Calculated properties

Task: estimate the r²SCAN result for an O atom (bonded to 1 Ga and 3 Zn; 3.69 Å from the defect) at interstitial H (charge -1; as a hydroxyl; nearest metals Zn at 2.4 Å, Zn at 2.4 Å, Zn at 2.5 Å, Zn at 2.5 Å and Ga at 2.6 Å) in amorphous InGaZnO4 of low density (4.75 g/cm³) (remark: not checked against measurements; a learned potential made the glass; it may ionize in a larger cell; metals trap two of the electrons, and in HSE06 such forms are almost never as stable as charge +1; without the cell's charged background, about 0.2 eV higher per unit of positive charge; with the core hole its sign may differ).
Answer: initial-state O 1s binding-energy shift (relative to its element's mean in the defect-free film) 0.29 eV and initial-state O 1s binding-energy shift (relative to the same atom without the defect) -0.08 eV